At the GFN1-xTB (tight binding) level, NaCl-type GaN shows an E − E_WZ of 381.6 meV per atom.
At the SevenNet-0 (machine-learned potential) level, hexagonal CdS in No. 187 (remark: doubtful: it includes the strain energy of another functional's geometry) shows an E − E_WZ of 257.3 meV per atom.
According to PET-OMat-S+D3(BJ) (machine-learned potential), rock salt AlN has an E − E_WZ of 106.1 meV per atom.